Computed values

Ti5Ta5W2 (C2/m), neutral Ti-on-Ta antisite (site 1 of 3), 36-atom cell by DFT-HSE06 -> N(E) within ~0.4 eV of E$_F$ 0.978 states/eV per atom
Ca3 Mg1 O2 S2 (Cmmm, orthorhombic) by MACE-MPA-0 (machine-learned potential) -> compression modulus 77 GPa
Cu3 P1 S1 Se3 (Cm, monoclinic), Te substitutional on Se (TeSe) (site 1 of 2), 1 of 12 replaced by MACE-MPA-0 (machine-learned potential) -> energy of substitution 0.35 eV
Ba1 Cu2 Ge2 Y1 (P-3m1, trigonal), neutral missing Ba atom (VBa), 24-atom supercell by DFT-r2SCAN -> N(E) within ~0.4 eV of E$_F$ 0.438 states/eV per atom
Au2Zn2Al (P2/c), neutral Zn vacancy (12-fold site), 30-atom cell, from the pure elements by PET-MAD-S 1.6 (machine-learned potential) (remark: doubtful) -> formation energy E$_f$ 0.62 eV
Au1 Ca1 Zn3 (C2/c, monoclinic), In substitutional on Au (InAu), 1 of 6 replaced by DFT-PBEsol -> energy of substitution 0.85 eV
C2 Si11 Sn3 (P3m1, trigonal), Mg substitutional on Sn (MgSn) (site 1 of 3), 1 of 9 replaced by DFT-PBEsol -> energy of substitution -0.06 eV
Se5 Y6 Zn1 (C2/m, monoclinic), neutral missing Y atom (VY) (site 1 of 2), 36-atom supercell by DFT-r2SCAN -> mean radial displacement of the defect's first coordination shell (positive outward) 0.009 angstrom, maximum displacement of a host atom from its unrelaxed position 0.148 angstrom